Computed values

Cr$_{2}$TaNbF$_{12}$ (I4/mmm)
functional: LDA
remark: doubtful: it includes the strain energy of another functional's geometry
energy relative to the composition-weighted average of CrTaF$_{6}$ and CrNbF$_{6}$ in their P4/mmm forms: -9.199 meV per atom

KAu$_{2}$PSe$_{4}$ (I222)
functional: GAM
calculated maximum gap around the Fermi energy: 1.117 eV
calculated energy separation between the highest filled and lowest empty states: 1.117 eV

A15 V3Au (Pm-3n)
functional: r2SCAN+rVV10
near-Fermi-level density of states (DOS, window half-width ≈ 0.4 eV): 1.326 states/eV per atom

Ir$_{3}$In$_{7}$ (Im$\bar{3}$m), neutral interstitial indium (In$_{i}$), 40-atom cell
functional: r2SCAN+rVV10
remark: doubtful
total magnetic moment per cell: 0.500 Bohr magnetons
largest atomic spin magnetic moment: 0.060 Bohr magnetons

Hf2Pd2Au, (001) film, about 10 Å thick (on the ordered crystal's own axes), with Ag for the outermost Au
functional: PBEsol
vacuum work function: 4.3 eV

VCr$_{2}$Mn (I4/mmm), (100)-oriented surface, 4.0 Å film
functional: PET-OMat-S (machine-learned potential)
surface energy γ: 2.9 J m-2

inverse perovskite Sr$_{3}$GeO (Pnma), (100)-oriented surface, 3.5 Å film
functional: PBEsol
surface energy γ: 0.7 J m-2

vacancy-ordered double perovskite rubidium hafnium chloride (Fm$\bar{3}$m)
functional: r2SCAN+rVV10
enthalpy of formation: -2.4 eV per atom

LaOsGe$_{3}$ (I4mm)
functional: r2SCAN
cell volume per atom: 20 Å³ per atom

Ba4SnP (P4/mmm)
functional: HSE06
calculated band-gap energy: 0.0 eV

SrCuBi (P4/nmm)
functional: HSE06
remark: doubtful: it includes the strain energy of another functional's geometry
enthalpy of formation: -0.6 eV per atom

ScTiMn$_{4}$ (F$\bar{4}$3m), neutral antisite titanium on the scandium sublattice (Ti$_{Sc}$), 24-atom cell
functional: AM05
near-Fermi-level density of states (DOS, window half-width ≈ 0.4 eV): 1.258 states/eV per atom
spin polarisation in the vicinity of the Fermi level: 26.92 %
total magnetic moment per cell: 8.846 Bohr magnetons
largest atomic spin magnetic moment: 0.689 Bohr magnetons